compound & case & theory & remark & initial-state O 1s binding energy relative to the average for oxygen in the defect-free film [eV] & initial-state O 1s core-level binding energy shift relative to the same atom in the defect-free structure [eV] \\
\hline
amorphous InGaZnO4 (a-InGaZnO4) & O atom (bonded to 3 In and 1 Ga; 3.69 Å from the defect) at interstitial H (charge +1; as a hydroxyl; nearest metals Zn at 2.4 Å, Zn at 2.5 Å, Zn at 2.6 Å, In at 2.7 Å and Zn at 2.9 Å) & r²SCAN & not checked against measurements; a learned potential made the glass; includes a lasting rearrangement of the glass; without the cell's charged background, about 0.2 eV higher per unit of positive charge; with the core hole its sign may differ & -0.18 & 0.03 \\